{"compound": "W2TiSi2C5", "space_group": "P3m1", "system": "Sb substituting for Si (site 2 of 2), 1 in 8", "method": "r²SCAN", "lattice constant a [Å]": 3.157, "lattice constant c [Å]": 14.07, "mean distance from the doped site to its 4 nearest neighbours [Å]": 2.111, "change in volume per atom [%]": 1.923}
{"compound": "monoclinic ZrNb2V3Ir2", "space_group": "C2", "method": "LDA", "density of states within about 0.4 eV of the Fermi level [states/eV per atom]": 0.874}
{"compound": "Ta8W", "space_group": "I4/mmm", "system": "(100) surface, 9.8 Å film", "method": "HSE", "calculated band gap [eV]": 0.00}
{"compound": "ScHCl", "space_group": "R-3m", "system": "neutral Cl interstitial, 24-atom cell, from the pure elements", "method": "optB88-vdW", "remark": "doubtful: it includes the strain energy of another functional's geometry", "formation energy [eV]": 1.27}
{"compound": "monoclinic Fe2Co3Pt2", "space_group": "C2/m", "method": "PET-OMat-S (machine-learned potential)", "bulk modulus [GPa]": 134}
{"compound": "trigonal Ta2VMoC2", "space_group": "P3m1", "system": "Mn incorporated on the vanadium sublattice, 1 in every 4 substituted", "method": "r²SCAN", "substitution energy [eV]": 1.64}
{"compound": "trigonal Li9MgCo2O3", "space_group": "P-3m1", "method": "r²SCAN", "largest spin moment on one atom [μB]": 1.964}
{"compound": "tetragonal Au2PdSn", "space_group": "I-4m2", "system": "(1 0 0) facet, slab thickness = 6.1 Å", "method": "r²SCAN", "mean distance to the nearest neighbour [Å]": 2.821, "distance between the film's outermost nuclei [Å]": 4.359, "shortest distance between two atoms [Å]": 2.741}
{"compound": "tetragonal MgCo2P2", "space_group": "I4/mmm", "system": "In incorporated on the Mg sublattice, 1 in every 5 substituted", "method": "r²SCAN", "density of states within about 0.4 eV of the Fermi level [states/eV per atom]": 0.576}
{"compound": "hexagonal CrNi7", "space_group": "P-6m2", "system": "Pd incorporated on the Ni sublattice (site 3 of 3), 1 in every 21 substituted", "method": "GGA-PBEsol", "density of states within about 0.4 eV of the Fermi level [states/eV per atom]": 1.775, "spin polarisation near the Fermi level [%]": 3.46, "largest spin moment on one atom [μB]": 1.240}
{"compound": "Hf4C3S", "space_group": "P63/mmc", "system": "neutral C vacancy (site 1 of 2), 48-atom cell, from the pure elements", "method": "r2SCAN+SOC", "remark": "doubtful: it includes the strain energy of another functional's geometry", "formation energy [eV]": 2.01}
{"compound": "triclinic SnSi5", "space_group": "P1", "method": "evGW0@r2SCAN", "calculated widest gap near the Fermi level [eV]": 0.572, "calculated gap between filled and empty levels [eV]": 0.572}